## MnIr2O4 in Fd-3m
r²SCAN+U results
formation enthalpy: -1.04 eV/atom

## As2Hg in Pna21, temperature: 300
Boltzmann equation in PET-MAD, on a structure that the potential relaxed and DFT didn't results
average phonon thermal conductivity at 300 K from Boltzmann transport with an ML potential: 0.75 W m⁻¹ K⁻¹
average isotopically pure lattice thermal conductivity at 300 K (BTE, machine-learning potential): 0.75 W m⁻¹ K⁻¹
average phonon linewidth-to-frequency ratio at 300 K from the Boltzmann transport equation with a machine-learned interatomic potential: 4.68 %
relative coherence contribution to the lattice thermal conductivity at 300 K (BTE, machine-learned potential): 9.31 %
relative contribution of four-phonon processes to the scattering of heat-carrying modes at 300 K, from the Boltzmann transport equation with a machine-learned potential: 24.0 %
Λ at κ_cum/κ_L = 0.5 (MLP-based phonon BTE, 300 K): 59.5 nm

## BeNi4Si in C2/m, (100) surface, without spin polarization
r2SCAN results
surface formation energy: 2.26 J/m^2

## SSe2 in P21/c
HSE06 results
calculated min. direct gap: 2.65 eV

## Al3Hf2TaTi in P6mm
r²SCAN, Reuss's bound at 300 K results
Reuss bulk modulus K_R at 300 K (r2SCAN): 133.1 GPa

## O12Si3W2 in P321, (0001) surface
r2SCAN results
remark: may be polar
surface formation energy: 2.08 J/m^2

## As6Pt4Sr in R-3, temperature: 300
r2SCAN results
r2SCAN Boltzmann-transport lattice thermal conductivity κ_l along the best-conducting direction at 300 K: 14.30 W m⁻¹ K⁻¹
isotopically pure average lattice thermal conductivity at 300 K (r2SCAN, BTE): 11.77 W m⁻¹ K⁻¹
4ph scattering rate Γ_4ph normalised by the total rate for heat-carrying modes at 300 K (BTE with r2SCAN force constants): 3.2 %
phonon mean-free-path at a normalised accumulated thermal conductivity of 0.5 at 300 K (Peierls–Boltzmann equation, r²SCAN): 90.3 nm
κ_L along a at 300 K (BTE, r2SCAN): 10.44 W m⁻¹ K⁻¹
BTE-calculated b-direction phonon thermal conductivity κ_ph at 300 K in r2SCAN: 10.44 W m⁻¹ K⁻¹

## HfN2Zn in P3m1
DD-RSH-CAM with spin-orbit coupling results
calculated minimum direct energy gap less the fundamental gap with the dielectric-dependent range-separated hybrid DD-RSH-CAM: 0.27 eV

## BiInO2 in P63/mmc
r²SCAN+rVV10 results
bulk modulus: 130 GPa

## MoTeSe in P63mc
HSE06 results
N_v*K* (electrons, HSE06): 4.8
HSE06 electron effective mass along the lightest direction: 0.52 mₑ
HSE06 electron effective mass along the heaviest direction: 0.54 mₑ
minimum vertical separation between the two lowest conduction bands near the CBM (HSE06): 0.49 eV
assured Fermi surface complexity factor for electrons from HSE06: 4.8
assured electron DOS mass m_de calculated with the HSE06 hybrid functional: 1.52 mₑ

## AlCaN3Ti in Cc
PBEsol results
bulk modulus: 148 GPa

## O4SbSc in Cmmm
r2SCAN results
proportion of the positive part of the thermal expansion coefficient α at 300 K cancelled by phonons with Grüneisen parameter γ < 0, from the r2SCAN functional: 12 %
lowest linear thermal expansion coefficient in any direction at 300 K (r2SCAN): 0.5 ppm/°C
largest principal value of the r²SCAN thermal expansion tensor at 300 K: 6.2 ppm/°C